* Ti3Ta2Nb2Ru7 (space group Pm), neutral Ru monovacancy (site 2 of 7), 28-atom supercell, elemental reference states: DFT-HSE06 (remark: doubtful: it includes the strain energy of another functional's geometry) formation energy 2.72 eV
* Sc3Ta2NbC6, slab cut parallel to the (010) plane, thickness ≈ 14 Å, indexed as {11-20} in the underlying hexagonal cell, Zr substituted for the outermost Sc: HISS calculated band gap 0.00 eV
* Hg2SeTe (space group Pmn2_1), (010) face, 9.0 Å thick layer: DFT-HSE06 calculated band gap 1.20 eV
* TiCrIrZn (space group F-43m): DFT-HSE06 magnetic moment 0.75 μB/atom
* InAl2P2As (space group I-4m2), (100) face, 8.0 Å thick layer: BEEF-vdW calculated band gap 1.40 eV
* Au2Cu3In (space group P-62m): PET-OMat-S (machine-learned potential) shear modulus (Hill average) 27.35 GPa, Young's modulus (Hill average) 76.33 GPa, elastic constant C11 151.0 GPa, elastic constant C12 120.7 GPa, elastic constant C13 89.38 GPa, elastic constant C33 195.6 GPa
* HfZrSSe3 (space group Cm): HSE06@PBE calculated smallest direct gap 1.328 eV
* Ir4Mg2CdSi (space group Fmm2): HSE12s density of states within about 0.4 eV of the Fermi level 0.240 states/eV per atom, energy of mixing from Ir4Cd3Si and Ir4Mg3Si in the I4/mmm structure -31.49 meV/atom